Calculations on Pd on Si's site in beta-Si3N4 [P63/m] (net spin 2 μB at charge 0 and 3 μB at charge -1) with HISS (remark: the spin is unsure; such values missed their lab check) yield a Franck–Condon shift d_FC in charge state 0, from the geometry of charge state -1 of 0.67 eV, a S_HR in charge state 0, from the geometry of charge state -1 of 14, an effective mode energy in charge state 0, one-dimensional 0/-1 configuration coordinate of 37 meV, a Franck–Condon shift d_FC in charge state -1, from the geometry of charge state 0 of 0.83 eV, a S_HR in charge state -1, from the geometry of charge state 0 of 17 and an effective mode energy in charge state -1, one-dimensional 0/-1 configuration coordinate of 40 meV.
Calculations on the intermediate in the aqueous oxidation of the Si-H bond of Si(SiH3)(SnH3)(OH)-H (a cluster model of SiGeSn) by HO2⁻ (3 further explicit waters, etchant at 1 mol/L, multistep oxidation; at this point: adduct) with ωB97M-V/SMD//B3LYP-D4 yield a Wiberg bond order between the central Si and the leaving H of 0.75, an intrinsic atomic orbital (IAO) charge on the Si center of 0.79 e and a q_IAO(leaving H) of -0.27 e.
With r²SCAN-D4//ωB97X-D3(BJ), we obtain for dissociative electron attachment to gas-phase GaClI yielding GaI⁻ + Cl (remark: not checked against measurements) a minimum energy thermochemically required for the reaction at 0 K of 1.80 eV.
With PBEsol + Boltzmann transport with a constant relaxation time, we obtain for monoclinic La3RuI3 [P21/m, #11] (r2SCAN cell and atomic positions, with c > a > b) (remark: the same calculation in r2SCAN missed its lab check on Hall coefficients for a constant mean free path; without dispersion, so weakly bound layers or chains may lie too far apart; its Fermi surface is small, so slight doping could change this greatly; it has a gap, or nearly one, in some functional, so may be no metal; so anisotropic that a polycrystal's value can lie far from the mean) a low-field ordinary Hall constant at 295 K, averaged over field directions (positive if hole-like) of 230 ×10⁻¹⁰ m³/C.
Calculations on an In atom (bonded to 6 O; 2.69 Å from the defect) at interstitial H (charge +1; as a hydroxyl; nearest metals Zn at 2.4 Å, Zn at 2.4 Å, Zn at 2.4 Å, Ga at 2.4 Å and In at 2.7 Å) in a-InGaZnO4 at a low density of 5.53 g/cm³ with DFT-r2SCAN (remark: not checked against measurements; a learned potential made the glass; without the cell's charged background, about 0.2 eV higher per unit of positive charge; with the core hole its sign may differ) yield a ΔE_B(In 1s, initial state) with respect to the pristine-film In average of 0.42 eV and an initial-state ΔBE(In 1s) vs. the same atom without the defect of 0.09 eV.
Calculations on the reaction [C2H3O2]* + Ru(chd)(CO)3 → [C2H3O2]Ru(chd)(CO)2* + CO (Ru(chd)(CO)3 = tricarbonyl(1,3-cyclohexadiene)ruthenium) at a full inhibitor layer of acetic acid (bound by AcOH + OH* → C2H3O2* + H2O; 3.4 per nm²) on a-SiO2 (4.1 OH/nm²) (1.45 nm² surface unit cell, gas-phase pressure of 10 Pa) with transition-state theory on HSE06-D3(BJ)//r²SCAN+rVV10 (remark: not checked against measurements; from a constrained structure, not a true saddle; one patch of a glass that a learned potential made; the slab has a lower form; with estimated vibrations) yield a base-10 logarithm of the per-site net rate in s⁻¹ at 150 °C, assuming no competing reactions of -13.9, a base-10 logarithm of the per-site net rate in s⁻¹ at 250 °C, assuming no competing reactions of -11.3 and a base-10 logarithm of the per-site net rate in s⁻¹ at 350 °C, assuming no competing reactions of -9.5.
With optB88-vdW//rev-vdW-DF2, we obtain for H2(ads) → 2 H(ads) on Mo(110) covered with 1.8 CH2CHCH2 nm⁻² (1.12 nm² surface supercell) (remark: not checked against measurements) an energy change of the surface reaction, each species adsorbed on its own of -1.09 eV.
Calculations on a surface O atom (bonded to H and Hf, and to Hf of the adsorbate; level with the adsorbate-free surface's top heavy atom) beside intact adsorbed Hf(NEtMe)4 on (-111)-oriented monoclinic HfO2 after surface hydroxylation (2.3 × 10¹⁴ terminal and 2.3 × 10¹⁴ bridging OH groups/cm²) (adsorbed at an areal density of 0.76/nm²) with r²SCAN on r²SCAN+rVV10 geometries yield a ground-state QTAIM charge of O of -1.28 e and a QTAIM charge of O in the presence of the core hole, including the hole's charge of -0.88 e.
With LAK + Boltzmann transport with a constant mean free path, we obtain for L12 ZrRh3 (geometry optimized at the r²SCAN level) (remark: the same calculation in r2SCAN missed its lab check) a normal Hall coefficient at 295 K (low field, negative for n-type conduction) of 1.07 ×10⁻¹⁰ m³/C.
With transition-state theory on HSE06-D3(BJ)//r²SCAN+rVV10 with a ωB97M-V cluster correction, we obtain for the reaction SiH3CH3(g) → SiH2CH3* + H* (dissociative adsorption) at the two atoms of one dimer (bare Ge and bare Ge) on otherwise H-covered Ge(001)-2×1 (2.56 nm² cell) (remark: r2SCAN+rVV10 missed its lab check on barriers) a lg(r/s⁻¹) per free surface site, gas → TS, 1 Torr, 300 °C of -1.0, a lg(r/s⁻¹) per free surface site, gas → TS, 1 Torr, 400 °C of -0.5, a lg(r/s⁻¹) per free surface site, gas → TS, 1 Torr, 500 °C of -0.2, a log10 k_ads→TS (k in s⁻¹) at 300 °C of 5.2, a log10 k_ads→TS (k in s⁻¹) at 400 °C of 6.2 and a log10 k_ads→TS (k in s⁻¹) at 500 °C of 7.1.
With HSE06 on r²SCAN+rVV10 geometries, we obtain for wurtzite GaN co-doped with Mg (8.33% of cation sites) and Si (8.33% of cation sites) ((0001) film, -2% biaxial strain, one Ga40Mg4Si4N48 SQS) (remark: this method missed its lab check) a calculated band-gap energy (counting any defect levels) of 3.22 eV.
With r²SCAN+rVV10, we obtain for the polar Pca2₁ phase of Hf0.5Zr0.5O2 with 6.25 cat.% Nb and N on 3.12% of anion sites (zero stress, single Hf15Zr15Nb2O62N2 SQS, single domain, axis 1 ∥ long axis, axis 3 ∥ P (fluorite reference)) (remark: not checked against measurements) an elastic stiffness C44 of 92 GPa, an elastic stiffness C55 of 92 GPa and an elastic stiffness C66 of 130 GPa.
Calculations on the ligand transfer F* + Si(CH3)4 → CH3* + SiF(CH3)3, which hands CH3 to a top Zr atom (originally bonded to 5 F and 3 O) on fluorinated (-111)-oriented slab of monoclinic ZrO2 with 18.0 × 10¹⁴ fluorine atoms per cm² (surface unit cell of 1.33 nm²) with r²SCAN+rVV10 (remark: this method missed its lab check on barriers; a higher saddle may lie on the way; a lower path may exist; other bonds change too; the product has a lower form; the starting site has a lower form; the surface is metastable, as it has a lower form) yield an effective activation energy E_a,eff (largest uphill climb from any state to a later one, desorption included) of 1.78 eV.
Calculations on a rhenium-vacancy complex (Vac_Ru–Re_Ru) in Ru (minimum-energy geometry along the jump path) with DFT-PBEsol (remark: a rival form or path lies close; this method missed its lab check) yield a P_min, lowest principal value of the elastic dipole tensor P_ij (P > 0 for expansion) of -6.6 eV, an intermediate principal elastic dipole component (sign convention: positive = expansive) of -6.2 eV and a largest principal value of the elastic dipole tensor (positive for lattice expansion) of -6.1 eV.
Calculations on SiMe3(NHSiMe3) adsorbed on bare Si(100), with buckled dimers (p(2×2)) (coverage 0.85 per nm², reacted: split into SiC3H9 (on Si) and SiC3H10N (on Si), 1 Si-N bond opened) with r²SCAN+rVV10 (remark: this method missed its lab check; other products may be lower) yield an energy change on reactive adsorption of the gas-phase molecule (negative if exothermic) of -2.57 eV.
Calculations on interstitial H at the coincidence interface of RhAl(110) with O-terminated α-quartz SiO2(0001) (one impurity atom per 1.25 nm², near-coincidence match of 10:6 surface cells, in-plane rotation 0°, misfit accommodated by straining SiO2 0.9% and -1.1%) with RPBE (remark: the same calculation in r2SCAN missed its lab check; an idealized interface, with no sites tried inside the SiO2; the partner has distorted; the conductor would break within itself first; the fracture surfaces are metastable; the bare oxygen-rich face may have a lower form) yield a Rice-Wang embrittlement energy per solute atom, signed negative for embrittlers and positive for cohesion enhancers, solute ending up on the RhAl fracture surface of -0.14 eV.
Calculations on single K atom on freestanding 1H-NbS2 monolayer with one S vacancy in the top S layer with r²SCAN+rVV10 on rev-vdW-DF2 geometries (remark: not checked against measurements; noisy, as this method makes the sheet falsely magnetic) yield an energy barrier for penetration through the sheet from above, measured from the landing site of 6.34 eV and a crossing barrier from the lower face to the upper face, with the landed adatom as initial state of 6.42 eV.
Calculations on CrB-type YGe [Cmcm, #63] (crystal structure from r2SCAN, cell edges c, a, b in order of increasing length) with LAK + Boltzmann transport with a constant mean free path (remark: the same calculation in r2SCAN missed its lab check; so anisotropic that a polycrystal's value can lie far from the mean) yield an apparent Hall density at T = 295 K based on the magnitude of the average R_H of 2.22 ×10²² cm⁻³ and a μ_H/λ at 295 K (mean free path λ in nm) of 1.53 cm²/Vs.
With CCSD(T)//ωB97X-D3(BJ), we obtain for the vapor-phase elimination of atomic Cl from AuCl(N2) to give Au(N2) (remark: not checked against measurements; a ligand is only loosely held, with no true bond) a bond dissociation energy D_0 of 4.04 eV.
With r²SCAN+rVV10, we obtain for MoCl5/C54-TiSi2(001), clean surface (undissociated, 0.64 molecules/nm²) (remark: the thin slab distorts; the surface is metastable, as it has a lower form; at best metastable, as a reacted form is lower in r2SCAN+rVV10) a total Bader charge summed over the adsorbate atoms, net of nuclear charge of -1.87 e, a work function change upon adsorption of 1.34 eV and a modulus of the adsorbate's Hirshfeld-projected spin magnetic moment of 1.04 Bohr magnetons.
Calculations on a shorted capacitor of tetragonal (P4mm) BaTiO3 (001) between Ru-ended RuAl(001) electrodes (16 cation planes thick, ending in TiO2 below and BaO above, CsCl-type RuAl strained to fit the film, abrupt single-domain model, polarized toward the top interface) with spin-polarized r²SCAN+rVV10 on geometries relaxed without spin (remark: the same calculation in HSE06 missed its lab check; the electrode is strained by up to 5.9%; carriers spilled into the film in r2SCAN+rVV10, so barriers and fields reflect a pinned band edge, not the interface) yield an electron Schottky barrier height with polarization pointing away from the interface of 0.55 eV, an electron barrier height for polarization directed toward the interface of -0.15 eV, a Schottky barrier for holes Φ_Bp (P away from the contact) of 1.65 eV and an E_F − E_V at the interface that the polarisation points towards of 2.35 eV.
Calculations on a sulfur-for-silicon substitution (S_Si) in 4H-SiC (at the k site of Si, total magnetic moment 1 μ_B for q = -1 and 0 μ_B for q = -2) with DD-r²SCAN (remark: such barriers missed their lab check, and real ones can be far lower) yield a classical barrier for electron capture at charge state -1 (configuration-coordinate diagram) of 0.01 eV and a nonradiative electron capture barrier in the Marcus approximation, charge state -1 before capture of 0.01 eV.
With r²SCAN+rVV10, we obtain for a neutral Ga atom on Si's site in clean Si(111)-2×2 with adatoms (1.54 nm² cell) (remark: this method missed its lab check; the reference has a trapped carrier, so it depends on that one's depth) a segregation energy from the sixth atomic layer to an adatom's place (negative if favourable) of -1.04 eV, a segregation energy from the sixth atomic layer to the top atomic layer (a site that bears an adatom) (negative if favourable) of -0.69 eV, a segregation energy from the sixth atomic layer to the top atomic layer (a threefold site) (negative if favourable) of -0.61 eV, a subsurface segregation energy from layer 6 to layer 2, negative if favored of -0.40 eV and a total-energy difference E_3rd layer − E_6th layer of -0.33 eV.
With PBEsol (partly with r²SCAN force constants) + T-matrix and Boltzmann transport, we obtain for a tin-for-boron substitution (Sn_B) in cubic BP (q = +1, defect density 1×10²⁰ cm⁻³, without phonon-carrier scattering) (remark: the same calculation in r2SCAN missed its lab check on dopants that give free carriers; from a small supercell, whose images affect the defect strongly) a κ_lat at room temperature with the defects modeled as pure mass disorder of 139 W/mK and a lattice thermal conductivity at room temperature with defect scattering from force-constant changes only of 274 W/mK.